Simulation summary

1. initially clean Mo(110) surface with F at a coverage of 4.8 × 10¹⁴ cm⁻², recoil ejection of MoF2 from the surface, collective kick of the MoF₂ unit (shared ligands in) along the surface normal, outward, 10 Mo–Mo and 4 F–Mo bonds to the surface, Mo at −1.37 Å relative to the highest atom, 0.84 nm² cell, 0 K, one 10.04 eV trajectory: r²SCAN molecular dynamics restoring force on MoF₂ at 14.84 fs 5.30 eV/Å, restoring force on MoF₂ at 30.23 fs 4.29 eV/Å, restoring force on MoF₂ at 50.04 fs 2.12 eV/Å, restoring force on MoF₂ at 69.48 fs 2.14 eV/Å, restoring force on MoF₂ at 95.64 fs 1.62 eV/Å, restoring force on MoF₂ at 125.06 fs 1.21 eV/Å
2. surface reaction AlI_ad → Al_ad + I_ad on the Al termination of Ni₂Al₃(10-11): RPBE//rev-vdW-DF2 Ea from the adsorbed reactant 0.47 eV, transition-state energy referenced to the vapour-phase reactant -1.71 eV
3. aqueous [VCl₅(H₂O)]⁰/⁻ redox couple: LC-ωPBE-D3(BJ)/SMD//B3LYP-D4 with no outer waters and a literature proton hydration energy (remark: the same calculation in ωB97M-V/SMD missed its lab check; the method's mean absolute error on like measurements is 0.44 V) standard-state reduction potential referenced to SHE 2.89 V
4. wurtzite gallium nitride [#186], complex of a Li interstitial defect and Li incorporated on the Ga sublattice (Liᵢ–Li_Ga), minimum-energy configuration at every charge state: HSE06 (remark: not checked against measurements) minimum principal component of the elastic dipole tensor, charge state +1, Fermi level at the valence band maximum (positive for expansion) 5.8 eV, P2 (principal elastic dipole components ordered P1 ≤ P2 ≤ P3, positive = expansive), q = +1, EF = E_VBM 10.5 eV, most positive principal value of the elastic dipole tensor for charge state +1, Fermi level pinned at the VBM (positive for an expansive defect) 11.0 eV
5. O at an interstitial site in amorphous In-Ga oxide (In:Ga = 1:1 at. ratio), averaged over sites: r2SCAN (remark: a learned potential made the glass; not checked against measurements; it may sooner change its charge at most sites; a lower hop is often missed) lowest single-hop barrier (charge 0, the O-O bond passes to another pair of O) 0.90 eV
6. gas-phase oxidative addition NbCp(CO)3 + CH3OH → NbH(CH3O)Cp(CO)3: transition-state theory with Eckart tunneling on ωB97M-V//ωB97X-D3(BJ) (remark: this method missed its lab check on rates; may be far slower at low pressure) log10 of the ratio of reaction rate to collision rate at 100 °C in the high-pressure limit -11.0, log10 of the ratio of reaction rate to collision rate at 200 °C in the high-pressure limit -9.9, log10 of the ratio of reaction rate to collision rate at 300 °C in the high-pressure limit -9.2, log10 of the ratio of reaction rate to collision rate at 400 °C in the high-pressure limit -8.6
7. layered hexagonal (held flat) ZnO with Al on 8.33% of the cation sites and compensating vacancies on 4.17% of the cation sites, stress-free, one quasi-random Zn42Al4O48 cell: r²SCAN+rVV10 unit-cell parameter a 3.399 Å, unit-cell parameter c 4.397 Å
8. supported Mn_2 cluster on the θ-TaN(0001) surface with a complete NH layer in the next N positions, unreacted adsorbed state: PBEsol (remark: the same calculation in r2SCAN+rVV10 missed its lab check; rests on an intact structure that is metastable against reacting with the surface; an idealized termination) energy change on going from the flat-lying to the heaped or upright form 1.13 eV
9. alpha-alumina, complex of Zr incorporated on the Al sublattice and Zn incorporated on the Al sublattice (ZrAl–ZnAl), charge -1, spin 1/2, about C1 symmetry, nucleus: Zr with 6 O at 1.96 to 2.23 Å, part of the defect and with the most spin: HSE06 (remark: hardly checked against measurements for such a metal; much of the isotropic part may be the PAW potential's error; the isotropic part is numerically unsure by about 3 MHz; the orbital term is left out, and may be large; the isotropic part lacks core polarization) ⁹¹Zr Fermi contact term A_iso 137 MHz
10. tungsten [#229], foreign Mo atom on the (110) crystal face, stepped (5 4 -1) surface without reconstruction, 11.6 Å terraces, step edges parallel to [1-11] and decorated with Mo adatoms 8.2 Å apart: PBEsol height relative to the unrelaxed step edge -0.29 Å, lateral offset from the unrelaxed step edge toward the lower terrace 2.43 Å, shortest Mo-W interatomic distance 2.42 Å
11. single Sn adatom on clean RuO₂(110), unreacted adsorbed state: PBEsol (remark: the same calculation in r2SCAN+rVV10 missed its lab check; the program warned about an electronic state; the slab's magnetism may be an artefact) Eb = E_slab + E_atom − E_slab+atom 4.06 eV
12. silicon carbide [#186], chlorine on the carbon sublattice at the C core of a vacancy-type Frank partial, 4H, 1/4[0001] Burgers vector, ⟨11-20⟩ line, (0001) fault, lowest core configuration found, one defect per 12.3 Å of dislocation line: r2SCAN (remark: not checked against measurements) Fermi level above the bulk VBM at which the defect at the core changes between charge states +1 and 0 0.74 eV, bulk defect level (+3/+2) above Ev 1.36 eV, bulk defect level (+2/+1) above Ev 1.81 eV, bulk defect level (+1/0) above Ev 2.05 eV, bulk defect level (0/-1) above Ev 2.45 eV
13. silanol-bearing α-cristobalite SiO₂(101) (4.9 single SiOH/nm²), one impact of a neutral 25 eV Ar atom, incident along the normal, aimed at a point 0.1 Å from the highest Si atom, on a line that passes 0.87 Å from O at the top and 1.68 Å from H 0.1 Å above the top, slab at 0 K, depths below the host's highest atom, negative above it: r²SCAN molecular dynamics (remark: the total energy wasn't well conserved; one trajectory, not a mean) E_kin of the slab at 1.2 fs 0.00 eV, E_kin of the slab at 7.1 fs 0.00 eV, E_kin of the slab at 13 fs 0.06 eV, E_kin of the slab at 20.4 fs 2.93 eV, E_kin of the slab at 28.4 fs 10.61 eV, E_kin of the slab at 39.4 fs 10.44 eV
14. NH₂/NH-terminated β-Si₃N₄(10-10) (4.5 NH₂ nm⁻², 4.5 NH nm⁻²), gain peak (mostly the antisymmetric deformation of CH3 bonded to Si) in the infrared difference spectrum (after less before, reacting groups only, field normal to the surface, 20 cm-1 line width) of the step N-H* + SiMe3(NMe2) → N-SiMe3* + HNMe2, 1.3 nm² supercell: r²SCAN+rVV10 (remark: not checked against measurements; the product may have lower forms) integrated absorption intensity A gained per cell, as for one IR line of equal height 4.2 km/mol
15. InGaZnO4 [P2/m], Al on Ga's site next to a vacancy of Zn, with its cations ordered, net spin 1 μB at charge +1 and 0 μB at charge 0: HISS (remark: one charge is never the lowest (negative U)) configuration-coordinate difference ΔQ between the q = +1 and q = 0 equilibrium geometries 3.28 amu^½ Å, maximum ionic displacement between the +1 and 0 charge states 0.26 Å
16. (-111) face of monoclinic-phase HfO₂ hydroxylated to 2.3 terminal and 2.3 bridging OH nm⁻² with 2.3 coadsorbed H₂O nm⁻², Si atom (in SiH3; bonded to 3 H, and to O of the surface) of the adsorbed product of the step O-H* + SiH3(NiPr2) → O-SiH3* + HNiPr2, adsorbed at an areal density of 0.76/nm²: HSE06 ΔSCF on r²SCAN+rVV10 geometries (remark: not checked against measurements; the product may have lower forms) ΔEB(Si 2p3/2) relative to gaseous SiH₃(NiPr₂) (reference Si bound to 3 H and N) -0.27 eV